Computed values

At the PBEsol level, Ca8Ir (Fm-3m) shows a lowest optical phonon at the zone centre (negative if imaginary) of 61.70 cm⁻¹. According to PET-OMat-S (machine-learned potential), NpIr2Si2 (P4/nmm) (+0.75% uniaxial strain along [001]) (remark: not the ground state) has a lowest optical phonon at the zone centre (negative if imaginary) of 59.04 cm⁻¹. According to r2SCAN+D3(BJ), WMo2NbSe8 (P3m1) has a lowest optical phonon at the zone centre (negative if imaginary) of 16.15 cm⁻¹. According to Stillinger-Weber (force field), Cd4HgSTe4 (R3m) has a lowest optical phonon at the zone centre (negative if imaginary) of 28.99 cm⁻¹. At the MACE-MPA-0 (machine-learned potential) level, Ir2B3 (P6_3/mmc) (remark: doubtful: it relaxed to a cell whose proportions differ from the given one's by over 8%) shows a lowest optical phonon at the zone centre (negative if imaginary) of 62.67 cm⁻¹. At the PBEsol level, ZrTiMoCo (P4mm) shows a lowest optical phonon at the zone centre (negative if imaginary) of 112.2 cm⁻¹. At the PET-OMat-S (machine-learned potential) level, Pt3Pd5 (I-4m2) shows a lowest optical phonon at the zone centre (negative if imaginary) of 82.46 cm⁻¹. According to SevenNet-0 (machine-learned potential), Y3BiO7 (Cmcm) has a lowest optical phonon at the zone centre (negative if imaginary) of 60.39 cm⁻¹. According to EAM (force field), NiPtCu3 (Imm2) has a lowest optical phonon at the zone centre (negative if imaginary) of 68.82 cm⁻¹. According to PBEsol, tetragonal CaTiO3 perovskite (-0.75% uniaxial strain along [110]) has a lowest optical phonon at the zone centre (negative if imaginary) of -102.7 cm⁻¹. At the PBEsol level, Cs2WI6 (Fm-3m) shows a lowest optical phonon at the zone centre (negative if imaginary) of 28.37 cm⁻¹. According to PET-OMat-S+D3(BJ) (machine-learned potential), AsSbSeTe2 (R3m) has a lowest optical phonon at the zone centre (negative if imaginary) of 18.53 cm⁻¹.